formula & system & functional & remark & film energy relative to the wurtzite-type film [meV per formula unit] \\
\hline
AlN with 8.33% cation-site Gd doping in the layered-hexagonal (h-BN-type) phase, layers held planar & in-plane lattice fixed to that of wurtzite (0001) at 0% biaxial strain, one Al44Gd4N48 special quasirandom structure & DFT (PBEsol) & not checked against measurements & 383.7 \\
Al0.67Sc0.33N with 8.33% cation-site B doping in the layered-hexagonal (h-BN-type) phase, layers held planar & in-plane lattice fixed to that of wurtzite (0001) at +2% biaxial strain, one Al28Sc16B4N48 special quasirandom structure & DFT (PBEsol) & not checked against measurements & 105.4 \\